DFT results

We ran r2SCAN meta-GGA on a neutral Ag monovacancy (site 1 of 7) in AuAg₁₄Bi [Amm2] (calculated in a cell of 32 atoms) and found that its density of states within about 0.4 eV of the Fermi level is 0.289 states/eV per atom.

When the (11-20) face of CsLaTe₂ [R3m] (7.0 Å thick layer) is calculated with HSE06 hybrid DFT, the calculated smallest direct gap is 2.026 eV.

When the (001) face of CoGeTe [Pbca] (16.5 Å thick layer) is calculated with HISS+SOC, the electron affinity is 4.37 eV.

When P substituting for Sn in kesterite Cu2ZnSnSe4 [I-4] (1 in 4) is calculated with r2SCAN meta-GGA, the substitution energy is 1.91 eV.